Calculated properties

Within DD-r2SCANH with spin-orbit coupling, LaI3 [Cmcm] is found to have an excess of the least direct gap over the band gap by DD-r2SCANH of 0.32 eV.
Within r2SCAN+rVV10, BeLiAs [P4/nmm] is found to have a density of 3.52 g/cm³, an energy above competing phases of -122 meV/atom and a cohesive energy of 3.43 eV/atom. In the lab, it shows a density of 3.41 g/cm³ (ZrSiS type, single crystal).